Computed values

At the RPBE level, the Σ89 (994)[1-10] symmetric tilt grain boundary in bcc W (remark: not checked against measurements) shows a work of separation of 4.10 J/m².

At the DFT (r2SCAN) level, the FCC Al grain boundary (Σ9, asymmetric tilt, axis [1-10], planes (552)/(-1-12)) (remark: not checked against measurements) shows a work of separation of 1.56 J/m².

According to DFT (r2SCAN), the Σ53 (720)[001] symmetric tilt grain boundary in fcc Cu (remark: not checked against measurements) has a work of separation of 2.79 J/m².

According to DFT-PBEsol, the fcc Ir(001)/O/fcc Ir(001) junction with 3.4 O atoms per nm² (bottom-to-top order, close-packed directions parallel) (remark: the same calculation in r2SCAN missed its lab check; an idealized interface; the parted faces rebuild) has a work of separation (at the weakest cut) of 5.01 J/m².